Compound, Case, Method, Remark, "⟨ICOHP⟩ of I–Al bonds, added I bound to 2 Al [eV]", "⟨ICOBI⟩(I–Al), added I, CN_Al = 2"
"I adsorbed on clean Al(111), coverage 3.6 nm⁻²", simulation cell with a 0.83 nm² cross-section parallel to the surface, r²SCAN+rVV10, from a provisional projection, -2.47, 0.43